Simulation summary

crystal, symmetry, case, theory, remark, "hydrogen adsorption energy ΔE_ads per adatom (referenced to ½ H₂, negative if favorable, without zero-point correction) [eV]"
NiSi, Pnma, "free-standing 3 nm thick (010) film, 18 atomic layers, with 3.5 H atoms/nm² adsorbed in an ordered layer on the top face", PBEsol on rescaled r2SCAN geometries, not checked against measurements, -0.47